Calculated properties

rMS-RPBEl predicts that the (010) surface of LiVF4 [Cmmm] (10.0 Å film) (remark: doubtful: it includes the strain energy of another functional's geometry) has a surface energy per unit area of 0.0 J/m2.

HSE gives the (0 0 1) face of Hf2Zr2Nb3N7 [C2/m] (t_film = 14.0 Å) (remark: doubtful: it includes the strain energy of another functional's geometry) a surface energy per unit area of 2.1 J/m2.

HSE gives the (0001) face of VRh3 [P6_3/mmc] (t_film = 6.4 Å) (remark: doubtful: it includes the strain energy of another functional's geometry) a surface energy per unit area of 2.6 J/m2.

r²SCAN+SOC gives the (1 1 0) face of SrAuAg [Pnma] (t_film = 6.0 Å) (remark: doubtful: it includes the strain energy of another functional's geometry) a surface energy per unit area of 0.8 J/m2.